Ag$_2$GeS$_3$ (110) [Cmc2$_1$]/Na$_4$OI$_2$ (001) [I4/mmm] interface / r2SCAN+rVV10 with HSE06 band edges / valence offset (film less substrate) 0.160 eV / conduction offset (film less substrate) -1.94 eV
Ta$_4$AlC$_3$ (0001) [P6$_3$/mmc]/AlN (0001)A [P6$_3$mc] / r2SCAN+rVV10 with HSE06 band edges (remark: this method failed a lab check: a barrier's change between two metals on one substrate) / electron barrier 2.40 eV / hole barrier 3.24 eV
Ir(001) on MgCO3(10−14) (calcite structure) / r2SCAN+rVV10 / spacing 2.05 Å
Cu (100) [Fm$\bar{3}$m] on top of BiOCl (001) [P4/nmm] / r2SCAN+rVV10 (remark: this method failed a lab check: work of separation) / work of separation 0.489 J/m²
Pt(001) on SrO-ended SrTiO3(001) (cubic perovskite structure) / r2SCAN+rVV10 / spacing 2.43 Å
Pm-3m NbRh3(100) on R3m GeTe(11-20) / r2SCAN+rVV10 (remark: this method failed a lab check: work of separation) / work of separation 3.03 J/m²
Pt (100) [Fm$\bar{3}$m] on top of ScS (100) [Fm$\bar{3}$m] / r2SCAN+rVV10 / work of separation 3.32 J/m² / shortest distance across 2.49 Å / contact potential 3.14 eV
Mg (0001) [P6$_3$/mmc] on top of MnSb (10$\bar{1}$0) [P6$_3$/mmc] / r2SCAN+rVV10 / work of separation 1.07 J/m² / shortest distance across 2.81 Å / contact potential -0.818 eV
junction between β-Al$_{0.25}$In$_{0.25}$Ga$_{1.5}$O$_3$ and β-AlIn$_x$Ga$_{1-x}$O$_3$ (x = 0.5) grown on β-AlIn$_{0.5}$Ga$_{0.5}$O$_3$(010) / a dielectric-dependent hybrid with spin–orbit coupling / electron barrier from the first layer into the second 0.0900 eV / calculated first layer's gap 4.94 eV / calculated second layer's gap 5.14 eV
GaS (0001) [P6$_3$/mmc] on top of Bi$_2$Te$_2$S (0001) [R$\bar{3}$m] / r2SCAN+rVV10 / work of separation 0.209 J/m² / shortest distance across 3.67 Å / interface dipole -0.00332 eV
TiB (210) [Pnma] on top of BAs (110) [F$\bar{4}$3m], coincidence cell 2 / r2SCAN+rVV10 (remark: this method failed a lab check: work of separation) / work of separation 2.77 J/m²
film of Nb on ZnTe (001) / r²SCAN / interface energy 0.608 J/m²
Ir (110) [Fm$\bar{3}$m] on top of ZnS (110) [F$\bar{4}$3m] / r2SCAN+rVV10 / shortest distance across 2.25 Å / interface dipole 0.451 eV
junction between β-(Al$_x$Ga$_{1-x}$)$_2$O$_3$ (x = 0.125) and β-(Al$_x$In$_{1-x}$)$_2$O$_3$ (x = 0.75) grown on β-Al$_{0.75}$Ga$_{1.25}$O$_3$(010) / a dielectric-dependent hybrid with spin–orbit coupling / electron barrier from the first layer into the second 0.510 eV / calculated first layer's gap 5.42 eV / calculated second layer's gap 6.18 eV
Ta(110) on CaO(001) (rock salt structure) / r2SCAN+rVV10 (remark: this method failed a lab check: a work of adhesion's change between two substrates) / work of separation 1.27 J/m² / work of adhesion (at most twice the metal's surface energy) 1.27 J/m² / contact angle 124 degrees
HfSi electrode on amorphous Al$_2$O$_3$ / r2SCAN with HSE06 band edges (remark: a learned potential made the glass; doubtful) / hole barrier 4.66 eV
W$_2$Be in #140 / r²SCAN / shear modulus 171 GPa / Young's modulus 426 GPa
Ca$_2$CdZnZr$_2$Ti$_2$O$_{12}$ in #77 / MS2 / density 5.21 g/cm³
Im-3m Cs(110) on 4H SiC(11-20) / r2SCAN+rVV10 / shortest distance across 3.19 Å / interface dipole -2.23 eV
TlInTe$_2$ (100) [I4/mcm] on top of KInTe$_2$ (100) [I4/mcm] / r2SCAN+rVV10 / work of separation 0.617 J/m² / shortest distance across 3.59 Å / interface dipole 0.359 eV
CoGe$_2$ (111) [Cmce]/Na$_2$Se (111) [Fm$\bar{3}$m] / r2SCAN+rVV10 with HSE06 band edges (remark: this method failed a lab check: a barrier's change between two metals on one substrate) / electron barrier 1.18 eV / hole barrier 1.77 eV
HfN (100) [Fm$\bar{3}$m] on top of HfO$_2$ (111) [Fm$\bar{3}$m] / r2SCAN+rVV10 (remark: this method failed a lab check: work of separation) / work of separation 1.65 J/m²
CoO (100) [Fm$\bar{3}$m]/MgO (100) [Fm$\bar{3}$m] interface / r2SCAN+rVV10 with HSE06 band edges / valence offset (film less substrate) 1.84 eV / conduction offset (film less substrate) -1.24 eV
amorphous Ba$_{0.7}$Al$_{0.3}$O$_{1.15}$ gate dielectric on 4H-SiC / r2SCAN with hybrid band edges (remark: a learned potential made the glass; this method failed a lab check: barrier for electrons) / electron barrier 0.167 eV